When Ba$_4$RhAg$_2$ in C2/m is calculated with r2SCAN, the formation enthalpy is -0.2 eV/atom.